- Cu3Au-type TiIr$_{3}$, (111) surface plane, 8.9 Å thick film: DFT-r2SCAN surface energy σ 2.74 J/m²
- Fe2Ge in I4/mmm, (110) surface, 10.8 Å film: MACE-MPA-0 (machine-learned potential) surface energy σ 1.17 J/m²
- Ta$_{5}$W$_{4}$Cu in P4/mmm, #123, (110) surface plane, 6.8 Å thick film: PET-MAD-S 1.6 (machine-learned potential) surface energy σ 2.94 J/m²
- Sn4SeTe3 in P2/c, (010) surface, 8.8 Å film: DFT-PBEsol surface energy σ 0.32 J/m²
- CaCuSb in P6$_{3}$/mmc, #194, (11$\bar{2}$0) surface plane, 4.4 Å thick film: DFT-PBEsol surface energy σ 0.92 J/m²
- MgPt$_{5}$Pd$_{2}$ in I4/mmm, #139, (100) surface plane, 7.8 Å thick film: HSE12 (remark: doubtful: it includes the strain energy of another functional's geometry) surface energy σ 1.87 J/m²
- HfVO$_{4}$ in Pmmm, #47, (100) surface plane, 7.7 Å thick film: DFT-HSE06 (remark: doubtful: it includes the strain energy of another functional's geometry) surface energy σ 1.66 J/m²
- ScPtGaAl in Cmc2$_{1}$, #36, (110) surface plane, 11.5 Å thick film: DFT-r2SCAN surface energy σ 1.88 J/m²
- NbNi$_{4}$Al$_{5}$ in P4/mmm, #123, (101) surface plane, 8.4 Å thick film: MACE-MPA-0 (machine-learned potential) surface energy σ 2.25 J/m²
- CoCuAl2 in Fm-3m, (110) surface, 4.1 Å film: DFT-HSE06 (remark: doubtful: it includes the strain energy of another functional's geometry) surface energy σ 1.56 J/m²
- Ba5Ca in Amm2, (010) surface, 6.4 Å film: r2SCAN+SOC (remark: doubtful: it includes the strain energy of another functional's geometry) surface energy σ 0.35 J/m²
- MgLa$_{2}$Y in C2/m, #12, (100) surface plane, 10.5 Å thick film: MACE-MPA-0 (machine-learned potential) surface energy σ 0.70 J/m²
- LiTaCoAl in F$\bar{4}$3m, #216, (110) surface plane, 12.5 Å thick film: PET-OMat-S (machine-learned potential) surface energy σ 1.96 J/m²
- Hf$_{2}$ZrCN$_{2}$ in Immm, #71, (100) surface plane, 9.7 Å thick film: r2SCAN+SOC surface energy σ 3.20 J/m²
- LaZrPd$_{2}$Sb$_{2}$ in P$\bar{3}$m1, #164, (11$\bar{2}$0) surface plane, 9.1 Å thick film: DFT-r2SCAN surface energy σ 1.11 J/m²
- RbErO$_{2}$ in R$\bar{3}$m, #166, (11$\bar{2}$0) surface plane, 3.4 Å thick film: DFT-r2SCAN (remark: doubtful: the cell isn't fully relaxed) surface energy σ 0.81 J/m²